We ran RPA on r2SCAN's orbitals on aluminum interstitial in amorphous LaAlO3 (charge +1, mean over cells) (remark: not checked against measurements; a learned potential made the glass; a saddle is unconfirmed; from 1 of 2 cells) and found that its Em − Em(r2SCAN) for migration 10 Å from the lowest site is 0.12 eV. When an added potassium atom in sp²-hybridized amorphous BN (charge +1, mean over cells) is calculated with RPA on r2SCAN's orbitals (remark: not checked against measurements; the glass is a bond-switching model; the guest binds to a flaw of the glass in some cells; may be too low, as a lower state was found; a saddle is unconfirmed; a lower path may be missing; from 1 of 3 cells), the Em − Em(r2SCAN) for migration 10 Å from the lowest site is -0.07 eV. When interstitial Li in OH-containing a-SiO2 at one OH group per six Si (charge +1, mean over cells) is calculated with RPA on r2SCAN's orbitals (remark: not checked against measurements; the glass is a bond-switching model; from 1 of 3 cells), the Em − Em(r2SCAN) for migration 10 Å from the lowest site is 0.05 eV. When copper interstitial in amorphous Zr2Al2O7 (charge +1, mean over cells) is calculated with RPA on r2SCAN's orbitals (remark: not checked against measurements; a learned potential made the glass; from 1 of 2 cells), the Em − Em(r2SCAN) for migration 10 Å from the lowest site is -0.02 eV. When aluminum interstitial in amorphous Y2O3 (charge +3, mean over cells) is calculated with RPA on r2SCAN's orbitals (remark: not checked against measurements; a learned potential made the glass; may be too low, as a lower state was found; from 1 of 2 cells), the Em − Em(r2SCAN) for migration 10 Å from the lowest site is 0.06 eV. We ran RPA on r2SCAN's orbitals on an extra Na atom in organosilicate glass (SiCOH) with CH2 as a quarter of its bridges (charge +1, mean over cells) (remark: not checked against measurements; the glass is a bond-switching model; from 1 of 3 cells) and found that its Em − Em(r2SCAN) for migration 10 Å from the lowest site is 0.00 eV. When copper interstitial in amorphous SiO2 (charge +1, mean over cells) is calculated with RPA on r2SCAN's orbitals (remark: not checked against measurements; a learned potential made the glass; from 1 of 4 cells), the Em − Em(r2SCAN) for migration 10 Å from the lowest site is -0.09 eV.